Calculated properties

DFT (r2SCAN) gives monoclinic Li6Ir2O7 (space group C2/m, No. 12) a cell volume per atom of 10.8 Å3/atom.

r²SCAN+rVV10 predicts that Cu2MnWTe5 (space group C2) (remark: with spin-orbit coupling) has a ΔE vs. competing phases of 53 meV per atom.

r²SCAN+rVV10 predicts that monoclinic Ta2Te5 (space group P2_1/m, No. 11) has a cell volume per atom of 27.4 Å3/atom.

r²SCAN+rVV10 gives rhombohedral InSnTe (space group R-3m, No. 166) (remark: without spin-orbit coupling) a calculated Eg of 0.05 eV.

DFT (r2SCAN) predicts that ZnCr2Te4 (space group Fd-3m) has a shear modulus of 29 GPa and an elastic modulus of 75 GPa.

DFT (r2SCAN) predicts that hexagonal HfZn3 (space group P6_3/mmc, No. 194) has a cell volume per atom of 15.6 Å3/atom.

r²SCAN+rVV10 gives tetragonal AgCuZnGeTe4 (space group I-4, No. 82) a net spin moment of 0.00 Bohr magnetons per atom.

r²SCAN+U gives monoclinic CuMnInO4 (space group P2/m, No. 10) a largest local moment of 3.30 μ_B, a magnetization of 0.00 T and a min(E_non-FM) − EFM of -35 meV per magnetic atom.

r²SCAN+U predicts that orthorhombic CaMn2F6 (space group Immm, No. 71) has a formation enthalpy of -3.36 eV per atom.

r²SCAN+DMFT at 600 K with a fixed double counting gives cubic Ti7Mn8Ga (space group Pm-3m, No. 221) (double counting: fixed, bands: r2scan, kelvin: 600) a minimum of the magnetic-ion character at the VBM and at the CBM (DMFT, 0 if gapless or if the gap is set by a wide band) of 0.00 %.

Experiment gives CoSi (P213) a work function of 4.87 eV (polycrystal). DFT (r2SCAN) predicts that B20 CoSi (201) (non-spin-polarized) has a work function Φ of 4.89 eV.

r²SCAN+U gives Ti2RuO6 (space group Cmmm) an E(trial's own order) − E(lowest order found, collinear or not) of 0.0 meV per magnetic atom, an energy lowering due to spin noncollinearity with the structure frozen of 0.0 meV per magnetic atom, an energy lowering from the most stable collinear to a non-collinear spin structure of 0.0 meV per magnetic atom, an energy lowering from the most stable planar or collinear to a non-coplanar spin structure of 0.0 meV per magnetic atom, a μ₀M (noncollinearity allowed) of 0.00 T and a net magnetization per magnetic atom after relaxation of the spin directions of 0.00 μ_B.

DFT (r2SCAN) gives orthorhombic Ta4N (space group Fddd, No. 70) (non-spin-polarized) a cell volume per atom of 15.5 Å3/atom.

DFT (r2SCAN) gives monoclinic ReMnGe2 (space group P2_1, No. 4) a formation enthalpy of -0.02 eV per atom.

r²SCAN+rVV10 gives monoclinic Ni2Cr2Se5 (space group C2/m, No. 12) a largest local moment of 2.90 μ_B and a magnetization of 0.00 T.

DFT (r2SCAN) predicts that CoGaAl (space group P4mm) has a cell volume per atom of 13.3 Å3/atom.

DFT (r2SCAN) gives tetragonal Sr2NbO4 (space group I4/mmm, No. 139) a largest local moment of 0.29 μ_B, a magnetization of 0.00 T, a Fermi-level spin polarization magnitude of 0.00 % and a min(E_non-FM) − EFM of -6.1 meV per magnetic atom.

DFT (r2SCAN) predicts that orthorhombic DyPtAu (space group Pnma, No. 62) has a bulk elastic modulus of 129 GPa.

r²SCAN+rVV10 predicts that orthorhombic Ga2O(CN2)2 (space group Cmc2_1, No. 36) has a crystal density of 2.68 g/cc, a ΔE vs. competing phases of 243 meV per atom and a cohesive energy of the solid of 5.21 eV per atom.

r²SCAN+rVV10 gives monoclinic CuFe2GeC2O4F12 (space group C2/m, No. 12) a cell volume per atom of 12.8 Å3/atom.

DFT (r2SCAN) gives VSi2N4 (space group P63/mmc) a crystal density of 3.81 g/cc, a ΔE vs. competing phases of 91 meV per atom and a cohesive energy of the solid of 5.89 eV per atom.

r²SCAN+rVV10 gives CaAlC2 (space group P-31m) a cell volume per atom of 13.1 Å3/atom.

DFT (r2SCAN) gives ZrNbAl (space group Pmmm) (no spin) a formation enthalpy of -0.37 eV per atom.

HSE06 fit to orders gives MgV2O5 (space group Cmcm) (transition: Néel) a Weiss temperature θ from exchange constants fitted to HSE06 spin-configuration energies of -27 K.